Calculated properties

When a V_La^× center in Rh4LaMg (space group F-43m) (24-atom cell) is calculated with HSE06, the density of states within about 0.4 eV of the Fermi energy is 0.662 states/eV per atom.

When Sr2Ga3Al (space group P-6m2) is calculated with r²SCAN, the density of states within about 0.4 eV of the Fermi energy is 0.406 states/eV per atom.

When a Mg_La^× center in ordered Mg0.5Zn0.5La (space group Fm-3m) (32-atom cell) is calculated with r²SCAN, the density of states within about 0.4 eV of the Fermi energy is 0.931 states/eV per atom.

We ran WC on W substituting for V in NbVAl6 (space group P4/mmm) (1 in 4) and found that its density of states within about 0.4 eV of the Fermi energy is 0.253 states/eV per atom.

We ran HSE06 on a H_O center (next to 2 Ta) in Ta2ScBa3O9 (space group P-3m1) (1 in 18) and found that its density of states within about 0.4 eV of the Fermi energy is 0.239 states/eV per atom.

When a Ta_Ti center in Mo2VTi2 (space group R-3m) (1 in 14) is calculated with BLYP, the density of states within about 0.4 eV of the Fermi energy is 1.228 states/eV per atom.

We ran r²SCAN on InNi3 (space group P6_3/mmc) and found that its density of states within about 0.4 eV of the Fermi energy is 0.828 states/eV per atom, its DOS spin polarization near EF is -45.28 % and its largest local spin magnetic moment μ_spin is 0.323 μ_B.

When a neutral H interstitial in W3CrCN3 (space group P3m1) (32-atom cell) is calculated with vdW-DF-cx, the density of states within about 0.4 eV of the Fermi energy is 0.540 states/eV per atom.

When a Cl_Se center (site 1 of 7) in ordered PtSe1.75Te0.25 (space group P3m1) (1 in 21) is calculated with rev-vdW-DF2, the density of states within about 0.4 eV of the Fermi energy is 0.359 states/eV per atom.

When a Te_Se center (site 1 of 3) in Cr7Se8 (space group C2/m) (1 in 16) is calculated with MS-PBEl, the density of states within about 0.4 eV of the Fermi energy is 0.484 states/eV per atom, the DOS spin polarization near EF is 9.04 %, the total magnetization of the cell is 7.591 μ_B and the largest local spin magnetic moment μ_spin is 3.445 μ_B.

When Sr7CaNi4 (space group P1) is calculated with PBEsol, the density of states within about 0.4 eV of the Fermi energy is 0.929 states/eV per atom and the mixing energy relative to Ca2Ni and Sr2Ni in the C2/m structure is 3.041 meV atom⁻¹.

When ZnNiIrNb (space group I-4m2) is calculated with HSE06 (remark: doubtful: the average over energy may be far from the value at the Fermi level itself, and can even change the other way), the density of states within about 0.4 eV of the Fermi energy is 0.279 states/eV per atom.

When B substituting for C (next to 2 Ti and 4 Zr) in ZrTi2C3 (space group I4/mmm) (1 in 15) is calculated with HSE06, the density of states within about 0.4 eV of the Fermi energy is 0.124 states/eV per atom.

We ran HSE06 on Np3Se4 (space group I-43d) and found that its density of states within about 0.4 eV of the Fermi energy is 0.338 states/eV per atom, its DOS spin polarization near EF is 90.86 % and its largest local spin magnetic moment μ_spin is 3.903 μ_B.

When ZnY8Te4Se3 (space group R-3m) is calculated with r²SCAN, the density of states within about 0.4 eV of the Fermi energy is 0.415 states/eV per atom.

When La3Te2S (space group P-3m1) is calculated with r2SCAN+SOC, the density of states within about 0.4 eV of the Fermi energy is 0.628 states/eV per atom.

When MoSi3C4 (space group Fmm2) is calculated with r2SCAN+rVV10, the density of states within about 0.4 eV of the Fermi energy is 0.137 states/eV per atom, the DOS spin polarization near EF is 83.46 % and the largest local spin magnetic moment μ_spin is 1.595 μ_B.

We ran r2SCAN+SOC on a Ga_Pb center (site 1 of 2) in NbZrPb2O6 (space group R3m) (1 in 8) and found that its density of states within about 0.4 eV of the Fermi energy is 0.398 states/eV per atom.

When a Hf_Al^× center (12-fold site) in Al5CoHf (space group P4/mmm) (28-atom cell) is calculated with mBEEF, the density of states within about 0.4 eV of the Fermi energy is 0.376 states/eV per atom.

When a Li_Cd center in rock-salt cadmium(II) selenide (12.5% Li) is calculated with PBEsol, the density of states within about 0.4 eV of the Fermi energy is 0.431 states/eV per atom.

When a F_i^× center in GeBiTe3 (space group P-1) (30-atom cell) is calculated with rVV10, the density of states within about 0.4 eV of the Fermi energy is 0.457 states/eV per atom.

When a neutral Ni vacancy (next to 5 Ni and 7 Pt) in Pt7Ni5 (space group P2/m) (24-atom cell) is calculated with PBEsol (remark: doubtful: it relaxed to a cell whose proportions differ from the given one's by over 8%), the density of states within about 0.4 eV of the Fermi energy is 1.506 states/eV per atom, the DOS spin polarization near EF is -28.58 %, the total magnetization of the cell is 8.99 μ_B and the largest local spin magnetic moment μ_spin is 0.698 μ_B.

When a V_Mn^× center (next to 10 Mn and 2 Si) in Mn5Si (space group P-62m) (36-atom cell) is calculated with HSE06, the density of states within about 0.4 eV of the Fermi energy is 0.545 states/eV per atom.

When Al9CaSr2 (space group R-3m) is calculated with TPSS, the density of states within about 0.4 eV of the Fermi energy is 0.407 states/eV per atom.